DFT results

DFT-r2SCAN gives the FeB-type YNi(001) surface (NSP calculation) a work function of 3.01 eV.